Relaxed structures from a DFT study of the reaction Ti* + 2 In(CH3)3(g) → [2 In in Ti's place, with 2 CH3 adsorbed]* + Ti(CH3)4(g) at a top Ti atom (originally bonded to 5 O) on bare rutile TiO2(110)

They can include metastable forms and reference structures, such as a clean host or a free molecule. Learned potentials proposed many of the starting structures, and made any amorphous part.

A slab (C2H18In2O78Ti35), relaxed in r2SCAN+rVV10 with the first 54 atoms held:
135
Lattice="10.9719 0 0 3.3121 10.4601 0 0 0 30" pbc="T T F"
H 0.693 0.504 6
H 3.074 2.247 6
H 5.455 3.991 6
H 7.835 5.734 6
H 10.216 7.477 6
H 12.597 9.221 6
H 6.201 1.511 6.433
O 2.484 1.582 6.391
O 4.865 3.325 6.391
H 8.581 3.255 6.433
H 10.962 4.998 6.433
O 7.245 5.068 6.391
H 2.371 6.741 6.433
O 9.626 6.812 6.391
H 4.751 8.485 6.433
O 12.007 8.555 6.391
H 7.132 10.228 6.433
O 3.415 10.299 6.391
O 6.676 0.872 7.001
O 9.057 2.615 7.001
O 11.438 4.358 7.001
O 2.846 6.102 7.001
O 5.227 7.845 7.001
O 7.608 9.588 7.001
Ti 0 0 8.27
Ti 5.486 0 8.27
O 9.032 0.152 8.27
O 4.321 1.591 8.27
Ti 2.381 1.743 8.27
Ti 7.867 1.743 8.27
O 11.413 1.895 8.27
O 6.701 3.335 8.27
Ti 4.761 3.487 8.27
Ti 10.247 3.487 8.27
O 2.821 3.639 8.27
O 9.082 5.078 8.27
Ti 1.656 5.23 8.27
Ti 7.142 5.23 8.27
O 5.202 5.382 8.27
O 11.463 6.821 8.27
Ti 4.037 6.973 8.27
Ti 9.523 6.973 8.27
O 7.583 7.125 8.27
O 2.871 8.565 8.27
Ti 6.417 8.717 8.27
Ti 11.903 8.717 8.27
O 9.963 8.869 8.27
O 5.252 10.308 8.27
O 6.676 0.872 9.538
O 9.057 2.615 9.538
O 11.438 4.358 9.538
O 2.846 6.102 9.538
O 5.227 7.845 9.538
O 7.608 9.588 9.538
O 2.399 1.739 10.284
O 4.778 3.48 10.294
O 7.162 5.227 10.299
O 9.542 6.963 10.305
O 11.922 8.7 10.3
O 3.335 10.447 10.293
Ti 5.899 4.398 11.435
Ti 13.099 9.658 11.436
O 8.637 0.696 11.534
Ti 1.221 0.934 11.509
O 4.755 1.029 11.546
O 11.003 2.441 11.535
Ti 3.505 2.646 11.513
O 7.123 2.77 11.545
Ti 8.299 6.159 11.465
Ti 10.7 7.894 11.465
Ti 6.653 0.915 11.603
Ti 9.057 2.66 11.603
O 2.424 4.199 11.555
O 9.504 4.513 11.572
O 4.806 5.933 11.56
O 11.871 6.249 11.59
O 7.198 7.683 11.575
O 3.292 8.001 11.573
O 9.568 9.414 11.56
O 5.675 9.739 11.565
Ti 11.428 4.38 11.722
Ti 2.823 6.142 11.7
Ti 5.205 7.88 11.699
Ti 7.595 9.63 11.722
O 2.394 1.741 12.772
O 4.777 3.483 12.825
O 7.162 5.233 12.83
O 9.535 6.966 12.843
O 11.914 8.699 12.833
O 3.327 10.452 12.826
O 6.688 0.869 13.514
O 9.072 2.601 13.514
O 11.457 4.29 13.573
O 2.853 6.098 13.552
O 5.242 7.842 13.551
O 7.61 9.647 13.572
Ti 4.828 3.517 14.626
Ti 7.179 5.244 14.618
Ti 9.536 6.966 14.637
Ti 11.897 8.68 14.621
Ti 14.252 10.412 14.625
Ti 7.888 1.728 14.749
O 9.032 0.089 14.913
In 2.395 1.736 14.867
O 6.731 3.381 14.908
O 9.073 5.111 14.98
Ti 1.705 5.213 15.048
O 5.282 5.357 14.981
O 11.434 6.837 14.969
Ti 4.052 6.965 15.041
O 7.638 7.094 14.966
O 2.821 8.576 14.989
Ti 6.399 8.716 15.05
O 10 8.821 14.977
Ti 5.49 0.015 15.065
O 4.487 1.691 15.075
O 11.273 1.78 15.073
Ti 10.274 3.457 15.066
O 2.972 3.736 15.053
O 5.131 10.196 15.056
O 6.787 0.88 16.102
O 8.969 2.595 16.103
O 11.457 4.315 16.115
O 2.844 6.14 16.118
O 5.26 7.789 16.118
O 7.618 9.616 16.115
H 13.044 10.407 17.738
In 7.812 1.815 17.845
H 5.558 3.282 17.841
H 6.96 4.373 17.891
C 6.528 3.461 18.306
C 9.026 0.197 18.53
H 11.708 9.791 18.729
H 9.577 0.449 19.434
H 6.385 3.596 19.376

A slab (C2H18In2O78Ti35), relaxed in r2SCAN+rVV10 with the first 54 atoms held:
135
Lattice="10.9719 0 0 3.3121 10.4601 0 0 0 30" pbc="T T F"
H 0.693 0.504 6
H 3.074 2.247 6
H 5.455 3.991 6
H 7.835 5.734 6
H 10.216 7.477 6
H 12.597 9.221 6
H 6.201 1.511 6.433
O 2.484 1.582 6.391
O 4.865 3.325 6.391
H 8.581 3.255 6.433
H 10.962 4.998 6.433
O 7.245 5.068 6.391
H 2.371 6.741 6.433
O 9.626 6.812 6.391
H 4.751 8.485 6.433
O 12.007 8.555 6.391
H 7.132 10.228 6.433
O 3.415 10.299 6.391
O 6.676 0.872 7.001
O 9.057 2.615 7.001
O 11.438 4.358 7.001
O 2.846 6.102 7.001
O 5.227 7.845 7.001
O 7.608 9.588 7.001
Ti 0 0 8.27
Ti 5.486 0 8.27
O 9.032 0.152 8.27
O 4.321 1.591 8.27
Ti 2.381 1.743 8.27
Ti 7.867 1.743 8.27
O 11.413 1.895 8.27
O 6.701 3.335 8.27
Ti 4.761 3.487 8.27
Ti 10.247 3.487 8.27
O 2.821 3.639 8.27
O 9.082 5.078 8.27
Ti 1.656 5.23 8.27
Ti 7.142 5.23 8.27
O 5.202 5.382 8.27
O 11.463 6.821 8.27
Ti 4.037 6.973 8.27
Ti 9.523 6.973 8.27
O 7.583 7.125 8.27
O 2.871 8.565 8.27
Ti 6.417 8.717 8.27
Ti 11.903 8.717 8.27
O 9.963 8.869 8.27
O 5.252 10.308 8.27
O 6.676 0.872 9.538
O 9.057 2.615 9.538
O 11.438 4.358 9.538
O 2.846 6.102 9.538
O 5.227 7.845 9.538
O 7.608 9.588 9.538
O 0.021 0.002 10.283
O 2.397 1.745 10.293
O 4.763 3.485 10.284
O 7.157 5.239 10.294
O 9.532 6.971 10.308
O 11.914 8.711 10.293
Ti 5.911 4.331 11.401
Ti 13.15 9.635 11.406
O 4.76 1.026 11.548
O 7.12 2.772 11.517
Ti 8.318 6.122 11.467
Ti 10.752 7.834 11.464
O 8.635 0.706 11.553
Ti 1.291 0.914 11.585
Ti 6.667 0.874 11.56
O 10.989 2.454 11.557
Ti 3.493 2.578 11.587
Ti 9.074 2.638 11.563
O 2.416 4.208 11.583
O 9.495 4.52 11.553
O 4.803 5.938 11.574
O 11.863 6.258 11.569
O 7.196 7.68 11.589
O 3.292 8.005 11.556
O 9.575 9.428 11.565
O 5.684 9.739 11.565
Ti 11.441 4.349 11.725
Ti 2.859 6.105 11.687
Ti 5.219 7.86 11.689
Ti 7.627 9.596 11.721
O 2.394 1.743 12.796
O 4.81 3.472 12.814
O 7.165 5.205 12.838
O 11.92 8.686 12.831
O 3.326 10.444 12.809
O 9.53 6.972 12.852
O 6.673 0.902 13.522
O 9.038 2.642 13.52
O 2.825 6.122 13.548
O 11.404 4.335 13.577
O 5.229 7.878 13.551
O 7.637 9.639 13.577
Ti 7.994 1.584 14.643
Ti 4.725 3.513 14.604
Ti 7.144 5.29 14.612
Ti 9.516 7.004 14.643
Ti 11.925 8.643 14.61
Ti 3.372 10.452 14.605
O 9.05 0.083 14.873
O 5.236 5.385 14.928
O 2.93 3.735 15.002
O 9.042 5.135 15.022
Ti 1.702 5.225 15.025
O 11.416 6.838 14.977
Ti 4.044 6.985 15.034
O 7.609 7.114 14.961
O 2.829 8.606 15.001
Ti 6.377 8.751 15.029
O 10.01 8.845 14.978
O 5.163 10.25 15.04
Ti 5.447 0.052 15.052
O 4.482 1.717 15.11
O 11.241 1.801 15.054
Ti 10.269 3.488 15.059
O 6.666 3.441 15.156
In 2.355 1.779 15.775
O 6.798 0.904 16.117
O 8.942 2.604 16.12
O 11.467 4.304 16.117
O 2.831 6.148 16.11
O 5.255 7.811 16.113
O 7.598 9.648 16.117
In 7.128 2.686 17.146
C 2.468 1.834 17.917
H 3.173 1.072 18.245
H 2.801 2.827 18.219
H 1.486 1.639 18.345
H 5.885 4.418 18.743
C 6.407 3.489 18.965
H 5.72 2.776 19.415
H 7.243 3.682 19.633

A slab (C2H18In2O78Ti35), relaxed in r2SCAN+rVV10 with the first 54 atoms held:
135
Lattice="10.9719 0 0 3.3121 10.4601 0 0 0 30" pbc="T T F"
H 0.693 0.504 6
H 3.074 2.247 6
H 5.455 3.991 6
H 7.835 5.734 6
H 10.216 7.477 6
H 12.597 9.221 6
H 6.201 1.511 6.433
O 2.484 1.582 6.391
O 4.865 3.325 6.391
H 8.581 3.255 6.433
H 10.962 4.998 6.433
O 7.245 5.068 6.391
H 2.371 6.741 6.433
O 9.626 6.812 6.391
H 4.751 8.485 6.433
O 12.007 8.555 6.391
H 7.132 10.228 6.433
O 3.415 10.299 6.391
O 6.676 0.872 7.001
O 9.057 2.615 7.001
O 11.438 4.358 7.001
O 2.846 6.102 7.001
O 5.227 7.845 7.001
O 7.608 9.588 7.001
Ti 0 0 8.27
Ti 5.486 0 8.27
O 9.032 0.152 8.27
O 4.321 1.591 8.27
Ti 2.381 1.743 8.27
Ti 7.867 1.743 8.27
O 11.413 1.895 8.27
O 6.701 3.335 8.27
Ti 4.761 3.487 8.27
Ti 10.247 3.487 8.27
O 2.821 3.639 8.27
O 9.082 5.078 8.27
Ti 1.656 5.23 8.27
Ti 7.142 5.23 8.27
O 5.202 5.382 8.27
O 11.463 6.821 8.27
Ti 4.037 6.973 8.27
Ti 9.523 6.973 8.27
O 7.583 7.125 8.27
O 2.871 8.565 8.27
Ti 6.417 8.717 8.27
Ti 11.903 8.717 8.27
O 9.963 8.869 8.27
O 5.252 10.308 8.27
O 6.676 0.872 9.538
O 9.057 2.615 9.538
O 11.438 4.358 9.538
O 2.846 6.102 9.538
O 5.227 7.845 9.538
O 7.608 9.588 9.538
O 0.02 0.001 10.281
O 2.397 1.743 10.293
O 4.772 3.483 10.289
O 7.152 5.232 10.295
O 9.534 6.979 10.306
O 11.908 8.71 10.294
Ti 5.897 4.343 11.412
Ti 13.155 9.619 11.4
O 7.126 2.777 11.544
O 9.502 4.523 11.528
Ti 8.311 6.124 11.46
O 11.872 6.262 11.55
Ti 10.711 7.892 11.469
O 8.641 0.716 11.552
Ti 1.269 0.946 11.583
O 4.761 1.031 11.568
O 10.999 2.456 11.562
Ti 3.503 2.57 11.593
Ti 9.049 2.615 11.559
O 2.412 4.208 11.551
Ti 11.437 4.397 11.562
O 4.8 5.934 11.578
O 7.191 7.679 11.581
O 3.281 7.996 11.555
O 9.57 9.421 11.587
O 5.674 9.734 11.562
Ti 6.682 0.891 11.716
Ti 2.847 6.099 11.707
Ti 5.22 7.859 11.689
Ti 7.594 9.618 11.697
O 2.395 1.742 12.792
O 4.788 3.489 12.826
O 7.186 5.218 12.842
O 9.54 6.948 12.847
O 11.906 8.708 12.842
O 3.323 10.418 12.803
O 9.037 2.643 13.513
O 11.452 4.38 13.517
O 5.208 7.858 13.548
O 6.706 0.916 13.571
O 2.815 6.097 13.566
O 7.61 9.629 13.56
Ti 10.385 3.311 14.605
Ti 4.752 3.494 14.627
Ti 7.111 5.262 14.618
Ti 9.513 7.045 14.629
Ti 11.893 8.734 14.626
Ti 3.335 10.393 14.593
O 11.347 1.799 14.894
O 7.609 7.117 14.947
Ti 5.449 0.059 15.028
O 9.062 0.115 14.958
O 6.713 3.416 15.016
O 2.94 3.747 15.044
Ti 1.712 5.252 15.042
O 5.251 5.376 14.952
O 11.405 6.869 15.018
Ti 4.056 6.993 15.041
O 2.817 8.575 14.964
Ti 6.389 8.757 15.022
O 9.977 8.852 14.965
O 4.456 1.7 15.074
Ti 7.852 1.746 15.064
O 5.129 10.223 15.064
O 9.048 5.17 15.181
In 2.397 1.75 15.777
O 6.741 0.861 16.129
O 9.121 2.682 16.111
O 11.406 4.276 16.093
O 2.819 6.158 16.129
O 5.252 7.797 16.114
O 7.581 9.646 16.103
In 9.609 4.417 17.149
C 2.213 1.774 17.913
H 1.218 1.42 18.184
H 2.963 1.112 18.341
H 2.356 2.792 18.273
H 8.476 6.118 18.865
C 9.052 5.209 19.03
H 8.444 4.475 19.553
H 9.948 5.435 19.602

A slab (C2H18In2O78Ti35), relaxed in r2SCAN+rVV10 with the first 54 atoms held:
135
Lattice="10.9719 0 0 3.3121 10.4601 0 0 0 30" pbc="T T F"
H 0.693 0.504 6
H 3.074 2.247 6
H 5.455 3.991 6
H 7.835 5.734 6
H 10.216 7.477 6
H 12.597 9.221 6
H 6.201 1.511 6.433
O 2.484 1.582 6.391
O 4.865 3.325 6.391
H 8.581 3.255 6.433
H 10.962 4.998 6.433
O 7.245 5.068 6.391
H 2.371 6.741 6.433
O 9.626 6.812 6.391
H 4.751 8.485 6.433
O 12.007 8.555 6.391
H 7.132 10.228 6.433
O 3.415 10.299 6.391
O 6.676 0.872 7.001
O 9.057 2.615 7.001
O 11.438 4.358 7.001
O 2.846 6.102 7.001
O 5.227 7.845 7.001
O 7.608 9.588 7.001
Ti 0 0 8.27
Ti 5.486 0 8.27
O 9.032 0.152 8.27
O 4.321 1.591 8.27
Ti 2.381 1.743 8.27
Ti 7.867 1.743 8.27
O 11.413 1.895 8.27
O 6.701 3.335 8.27
Ti 4.761 3.487 8.27
Ti 10.247 3.487 8.27
O 2.821 3.639 8.27
O 9.082 5.078 8.27
Ti 1.656 5.23 8.27
Ti 7.142 5.23 8.27
O 5.202 5.382 8.27
O 11.463 6.821 8.27
Ti 4.037 6.973 8.27
Ti 9.523 6.973 8.27
O 7.583 7.125 8.27
O 2.871 8.565 8.27
Ti 6.417 8.717 8.27
Ti 11.903 8.717 8.27
O 9.963 8.869 8.27
O 5.252 10.308 8.27
O 6.676 0.872 9.538
O 9.057 2.615 9.538
O 11.438 4.358 9.538
O 2.846 6.102 9.538
O 5.227 7.845 9.538
O 7.608 9.588 9.538
O 2.419 1.713 10.306
O 4.777 3.449 10.285
O 7.175 5.212 10.286
O 9.553 6.952 10.301
O 11.933 8.694 10.294
O 3.355 10.436 10.291
Ti 5.949 4.279 11.392
Ti 13.204 9.55 11.411
O 8.649 0.696 11.512
O 11.017 2.449 11.502
O 2.423 4.189 11.537
O 4.8 5.915 11.535
Ti 8.391 6.017 11.465
O 7.2 7.663 11.539
Ti 10.776 7.8 11.461
O 9.586 9.407 11.547
Ti 1.327 0.848 11.588
O 4.768 1.01 11.599
Ti 3.56 2.491 11.6
Ti 9.09 2.53 11.553
O 7.147 2.767 11.567
Ti 11.511 4.295 11.56
O 9.509 4.509 11.575
O 11.877 6.239 11.573
O 3.299 7.988 11.59
O 5.681 9.712 11.596
Ti 6.711 0.828 11.71
Ti 2.887 6.063 11.719
Ti 5.289 7.783 11.681
Ti 7.661 9.523 11.681
O 10.946 0.029 12.823
O 2.388 1.734 12.827
O 4.788 3.508 12.798
O 7.148 5.245 12.821
O 9.532 6.982 12.834
O 11.918 8.699 12.838
O 6.77 0.83 13.548
O 9.133 2.533 13.511
O 11.493 4.279 13.531
O 5.272 7.754 13.543
O 7.668 9.527 13.542
O 2.855 6.044 13.566
Ti 4.814 3.465 14.594
Ti 10.194 3.549 14.636
Ti 7.139 5.231 14.603
Ti 9.55 6.984 14.624
Ti 11.931 8.655 14.623
Ti 3.311 10.398 14.615
O 4.55 1.647 14.918
O 6.753 3.367 14.915
O 9.106 5.075 14.869
O 5.15 10.147 14.921
O 9.057 0.042 15.012
O 2.994 3.695 15.037
O 5.283 5.33 14.983
O 11.444 6.795 14.966
Ti 4.079 6.945 15.035
O 7.671 7.044 15.031
O 2.861 8.548 14.951
Ti 6.416 8.692 15.001
O 10.025 8.795 14.989
Ti 8.816 10.435 15.001
Ti 7.874 1.689 15.063
Ti 1.75 5.155 15.068
O 11.267 1.716 15.293
In 2.501 1.629 15.52
O 6.742 0.82 16.124
O 9.05 2.678 16.112
O 11.445 4.198 16.118
O 2.846 6.105 16.127
O 5.266 7.777 16.105
O 7.576 9.644 16.072
In 10.814 2.542 17.267
C 2.681 1.673 17.699
H 3.74 1.43 17.816
H 2.116 0.904 18.224
H 2.516 2.653 18.151
C 10.628 2.041 19.315
H 10.648 0.957 19.409
H 9.673 2.424 19.668
H 11.45 2.477 19.876

A slab (C2H18In2O78Ti35), relaxed in r2SCAN+rVV10 with the first 54 atoms held:
135
Lattice="10.9719 0 0 3.3121 10.4601 0 0 0 30" pbc="T T F"
H 0.693 0.504 6
H 3.074 2.247 6
H 5.455 3.991 6
H 7.835 5.734 6
H 10.216 7.477 6
H 12.597 9.221 6
H 6.201 1.511 6.433
O 2.484 1.582 6.391
O 4.865 3.325 6.391
H 8.581 3.255 6.433
H 10.962 4.998 6.433
O 7.245 5.068 6.391
H 2.371 6.741 6.433
O 9.626 6.812 6.391
H 4.751 8.485 6.433
O 12.007 8.555 6.391
H 7.132 10.228 6.433
O 3.415 10.299 6.391
O 6.676 0.872 7.001
O 9.057 2.615 7.001
O 11.438 4.358 7.001
O 2.846 6.102 7.001
O 5.227 7.845 7.001
O 7.608 9.588 7.001
Ti 0 0 8.27
Ti 5.486 0 8.27
O 9.032 0.152 8.27
O 4.321 1.591 8.27
Ti 2.381 1.743 8.27
Ti 7.867 1.743 8.27
O 11.413 1.895 8.27
O 6.701 3.335 8.27
Ti 4.761 3.487 8.27
Ti 10.247 3.487 8.27
O 2.821 3.639 8.27
O 9.082 5.078 8.27
Ti 1.656 5.23 8.27
Ti 7.142 5.23 8.27
O 5.202 5.382 8.27
O 11.463 6.821 8.27
Ti 4.037 6.973 8.27
Ti 9.523 6.973 8.27
O 7.583 7.125 8.27
O 2.871 8.565 8.27
Ti 6.417 8.717 8.27
Ti 11.903 8.717 8.27
O 9.963 8.869 8.27
O 5.252 10.308 8.27
O 6.676 0.872 9.538
O 9.057 2.615 9.538
O 11.438 4.358 9.538
O 2.846 6.102 9.538
O 5.227 7.845 9.538
O 7.608 9.588 9.538
O 2.419 1.712 10.306
O 4.776 3.449 10.285
O 7.175 5.212 10.286
O 9.553 6.952 10.301
O 11.933 8.694 10.294
O 3.355 10.436 10.291
Ti 5.948 4.28 11.392
Ti 13.205 9.549 11.412
O 8.649 0.697 11.513
O 11.017 2.449 11.503
O 2.423 4.189 11.538
O 4.8 5.915 11.534
Ti 8.39 6.018 11.465
O 7.2 7.664 11.539
Ti 10.771 7.808 11.46
O 9.586 9.407 11.547
Ti 1.325 0.851 11.588
O 4.768 1.01 11.598
Ti 3.559 2.493 11.6
Ti 9.092 2.529 11.553
O 7.147 2.767 11.569
Ti 11.509 4.3 11.559
O 9.509 4.509 11.576
O 11.877 6.238 11.574
O 3.299 7.989 11.59
O 5.681 9.712 11.596
Ti 6.711 0.831 11.71
Ti 2.884 6.064 11.72
Ti 5.289 7.781 11.681
Ti 7.657 9.526 11.682
O 10.945 0.029 12.823
O 2.388 1.734 12.827
O 4.788 3.508 12.798
O 7.148 5.245 12.821
O 9.532 6.982 12.834
O 11.918 8.699 12.838
O 6.77 0.829 13.548
O 9.133 2.533 13.512
O 11.493 4.278 13.531
O 5.273 7.753 13.543
O 7.669 9.526 13.542
O 2.856 6.044 13.566
Ti 4.814 3.465 14.594
Ti 10.195 3.548 14.636
Ti 7.139 5.23 14.604
Ti 9.55 6.984 14.624
Ti 11.931 8.655 14.623
Ti 3.311 10.397 14.616
O 4.551 1.647 14.918
O 6.754 3.367 14.914
O 9.107 5.074 14.869
O 5.151 10.146 14.92
O 9.057 0.042 15.012
O 2.994 3.696 15.037
O 5.284 5.33 14.984
O 11.444 6.795 14.966
Ti 4.08 6.945 15.035
O 7.671 7.044 15.032
O 2.861 8.547 14.951
Ti 6.417 8.691 15.001
O 10.026 8.795 14.989
Ti 8.817 10.435 15.001
Ti 7.874 1.689 15.063
Ti 1.75 5.155 15.068
O 11.267 1.715 15.294
In 2.501 1.629 15.518
O 6.742 0.82 16.124
O 9.05 2.678 16.113
O 11.445 4.197 16.118
O 2.846 6.105 16.127
O 5.266 7.777 16.105
O 7.577 9.643 16.072
In 10.814 2.541 17.267
C 2.684 1.673 17.697
H 3.743 1.43 17.812
H 2.52 2.654 18.149
H 2.119 0.904 18.223
C 10.637 2.049 19.319
H 10.712 0.969 19.426
H 9.661 2.387 19.66
H 11.431 2.533 19.879
